DFT results

Cd2MgBeTe4 (P-42m, no. 111) (+1.6% (001) biaxial strain, out-of-plane dimension fixed) was studied in DD-r²SCANH, where its calculated electronic band gap equals 2.6 eV.
Within r²SCAN, Ga3In2NAs4 (R3m, no. 160) ((0001) biaxial strain, ε = +3%) is found to have a unit-cell edge length a of 4.095 Å, a c-axis length of 48.15 Å, a calculated density of 5.362 g/cm³, an average distance from each atom to its closest neighbor of 2.363 Å, a minimum first-shell coordination distance d_min of In of 2.423 Å and a longest center-to-vertex distance in the In coordination polyhedron of 2.651 Å.